DFT results

Calculations on an In atom (bonded to 6 O at 2.10 to 2.34 Å) in a-InGaZnO<sub>4</sub> (cooling rate 3 K/ps) (defect-free, melt-quenched sample 7) with HSE06 on r²SCAN geometries (remark: such values missed their lab check, which had only other elements; a learned potential made the glass; the sign means little, as η is near 1) yield a nuclear quadrupole interaction constant C_Q(¹¹⁵In) of -191 MHz.